Computed values

RPBE+SOC gives lanthanum yttrium oxide (LaYO₃) (space group P3̄m1, No. 164) (+3.6% isotropic strain within the (0001) plane) a strain energy of 24.52 meV/atom and a mean in-plane stress (negative in compression) of 6.609 GPa.
GGA-PBE predicts that O13 Pb4 Sb2 Ti2 (space group Imm2, No. 44) (+0.75% isotropic strain within the (100) plane) has a strain energy of 0.972 meV/atom and a mean in-plane stress (negative in compression) of 1.716 GPa.
GGA-PBEsol predicts that 14H-SiC (space group P3m1) (-3.6% biaxial strain in the (0001) plane, other dimensions held) has a strain energy of 57.70 meV/atom and a mean in-plane stress (negative in compression) of -25.70 GPa.
rigid-ion Morse (force field) predicts that O6 Si2 Sn1 (space group C2, No. 5) ([100] axis strained uniaxially by +1.5%) has a strain energy of 0.477 meV/atom and a longitudinal stress in uniaxial tension (+) or compression (−) of 0.774 GPa.
PET-OMat-S (machine-learned potential) gives the tungsten molybdenum chromium nitride WMo₂CrN₄ (space group P3m1, No. 156) ([0001] axis strained uniaxially by -1.5%) a strain energy of 3.976 meV/atom and a longitudinal stress in uniaxial tension (+) or compression (−) of -9.170 GPa.
DFT-LDA gives 2H-SnS2 (space group P-3m1) (+3% shear strain between [11-20] and [1-100]) a strain energy of 3.122 meV/atom and a shear stress of 1.557 GPa.
MACE-MPA-0 (machine-learned potential) gives the indium aluminum oxide In₃AlO₆ (space group R3, No. 146) (shear strain of +3.6% between the [11̄00] and [0001] directions) a strain energy of 3.433 meV/atom and a shear stress of 2.549 GPa.
MACE-MPA-0 (machine-learned potential) gives the strontium cobalt arsenide SrCo₂As₂ (space group I4/mmm, No. 139) (shear strain of +6.75% between the [001] and [110] directions) a strain energy of 7.821 meV/atom and a shear stress of 2.063 GPa.
GGA-PBE gives Al2 C1 S1 (space group R3m, No. 160) ([11̄00] axis strained uniaxially by -1%) a strain energy of 1.026 meV/atom and a longitudinal stress in uniaxial tension (+) or compression (−) of -1.874 GPa.
GFN1-xTB (tight binding) gives Co4 Ge1 Si3 (space group R3, No. 146) (-1% isotropic strain within the (0001) plane) a strain energy of 1.867 meV/atom and a mean in-plane stress (negative in compression) of -2.681 GPa.
GGA-PBEsol predicts that polar orthorhombic hafnium dioxide (space group Pca2₁, No. 29) (+3% equibiaxial strain in (001), other strain components zero) has a strain energy of 29.55 meV/atom and a mean in-plane stress (negative in compression) of 13.20 GPa.
GGA-PBEsol predicts that InGaP2 (space group P3m1) (+1.6% biaxial strain in the (0001) plane) has a strain energy of 5.363 meV/atom and a mean in-plane stress (negative in compression) of 2.389 GPa.
EAM (force field) gives the Ni-Cu compound Ni₂Cu₃ (space group R3̄m, No. 166) ([0001] axis strained uniaxially by +2%) a strain energy of 3.475 meV/atom and a longitudinal stress in uniaxial tension (+) or compression (−) of 4.966 GPa.
SevenNet-l3i5 (machine-learned potential) predicts that HfGeSi4N8 (space group Pm) (+2.4% biaxial strain in the (001) plane, other dimensions held) has a strain energy of 17.20 meV/atom and a mean in-plane stress (negative in compression) of 9.251 GPa.
PET-OMat-S (machine-learned potential) gives the Au-In-Sn compound Au₃In₄Sn₂ (space group P3̄m1, No. 164) ([0001] axis strained uniaxially by +2.25%) a strain energy of 1.421 meV/atom and a longitudinal stress in uniaxial tension (+) or compression (−) of 0.795 GPa.
PET-OMat-S (machine-learned potential) predicts that the copper bismuth sulfide CuBiS₂ (space group Pnma, No. 62) (+1.2% isotropic strain within the (001) plane) has a strain energy of 1.263 meV/atom and a mean in-plane stress (negative in compression) of 0.733 GPa.
DFT-LDA predicts that the hafnium platinum sulfide HfPtS₄ (space group P2/m, No. 10) (-0.75% isotropic strain within the (100) plane) has a strain energy of 1.110 meV/atom and a mean in-plane stress (negative in compression) of -1.169 GPa.
MACE-MPA-0+D3(BJ) (machine-learned potential) predicts that Sb3 Sc1 Se4 Te2 (space group R3m, No. 160) ([0001] axis strained uniaxially by +2%) has a strain energy of 1.359 meV/atom and a longitudinal stress in uniaxial tension (+) or compression (−) of 0.787 GPa.
SevenNet-l3i5 (machine-learned potential) gives PtNi3GeSi3 (space group Pm) (+1.5% uniaxial strain along [001]) a strain energy of 0.829 meV/atom and a longitudinal stress in uniaxial tension (+) or compression (−) of 1.329 GPa.
GGA-PBEsol gives a sheet of PbGeCTe (+2% biaxial strain in its plane) (remark: doubtful) a strain energy of 13.54 meV/atom.
Stillinger-Weber (force field) gives wurtzite zinc(II) selenide (+3% equibiaxial strain in (0001), other strain components zero) a strain energy of 19.41 meV/atom and a mean in-plane stress (negative in compression) of 4.513 GPa.
PET-OMAD-S+D3(BJ) (machine-learned potential) gives K1 Na1 Pt4 S3 Se3 (space group Cm, No. 8) (-1.6% isotropic strain within the (001) plane) a strain energy of 3.059 meV/atom and a mean in-plane stress (negative in compression) of -1.468 GPa.
GFN1-xTB (tight binding) gives the indium gallium nitride InGaN₂ (space group Cm, No. 8) (-2.25% isotropic strain within the (010) plane) a strain energy of 7.752 meV/atom and a mean in-plane stress (negative in compression) of -3.733 GPa.
GGA-PBE predicts that the Rh-Pt-Pd-Au compound RhPt₂Pd₂Au₃ (space group P2/m, No. 10) (-2% isotropic strain within the (001) plane) has a strain energy of 11.62 meV/atom, a mean in-plane stress (negative in compression) of -5.853 GPa and a spin polarization near the Fermi level of -1.43 %.